First-principles data

tetragonal Mn6FeZnN2 (manganese iron zinc nitride) in P4/mmm was studied in DFT (r2SCAN), where its manganese 3d density of states at the Fermi energy per eV per manganese atom equals 0.45, its iron 3d density of states at the Fermi energy per eV per iron atom equals 0.60, its zinc 3d density of states at the Fermi energy per eV per zinc atom equals 0.010 and its nitrogen 2p density of states at the Fermi energy per eV per nitrogen atom equals 0.063.

Within r2SCAN+rVV10, triclinic VKH2Cl8 in P-1 is found to have an in-plane effective electron mass m*e,∥ of 8.0 m_0, a m*_DOS (electrons) of 11 m_0, a conduction band effective density of states Nc at 300 K of 8.6e+20 per cm³, an energy separation between the two lowest conduction bands of 0.00 eV, a hole mass of 3.0 m_0 and an in-plane effective mass of holes of 3.6 m_0.

Within r2SCAN+rVV10, monoclinic KRaVS4 (potassium radium vanadium sulfide) in P21/m is found to have an atomic volume of 28.4 Å^3/atom.

Within DFT (r2SCAN), monoclinic intermetallic La3Au4Zn7 in C2/m is found to have an elastic constant C46 of -7.3 GPa.

Within DFT (r2SCAN), orthorhombic intermetallic LaRuGa4 in Cmcm is found to have an unscreened intraband plasma energy of 3.89 eV, a minimum Drude plasma frequency over polarization directions of 2.66 eV, a lowest volume plasmon energy Ep of 14.17 eV, a Q_LSP (−ε′/ε″) at 633 nm of 0.07, a solar absorptivity of the opaque material of 37 % and a visible transmittance T_vis at a film thickness of 10 nm of 19 %.

Within r2SCAN shifted to the HSE06 gap, monoclinic Cs2Ba2NpO6 (cesium barium neptunium oxide) in C2/m is found to have a static index of refraction (electronic only) of 1.79, an optical permittivity ε_opt of 3.21, a refractive index n (λ = 589 nm) of 1.82, a static electronic birefringence of 0.070, a birefringence (λ = 589 nm) of 0.076 and a reciprocal dispersive power of 36.

Within r2SCAN shifted to the HSE06 gap, KPO3 in P21/c is found to have a static index of refraction (electronic only) of 1.51, an optical permittivity ε_opt of 2.28, a refractive index n (λ = 589 nm) of 1.52, a static electronic birefringence of 0.022, a birefringence (λ = 589 nm) of 0.023 and a reciprocal dispersive power of 82. In the lab, KPO3 (amorphous) shows a refractive index of 1.474 (at 546.1 nm).

Rb3Pb4F12 in Im-3 was studied in DFT (r2SCAN), where its unscreened intraband plasma energy equals 1.92 eV, its lowest volume plasmon energy Ep equals 1.18 eV, its interband transition threshold equals 4.97 eV, its energy width of the transparent range above the plasmon equals 3.78 eV, its solar absorptivity of the opaque material equals 82 % and its visible transmittance T_vis at a film thickness of 10 nm equals 99 %.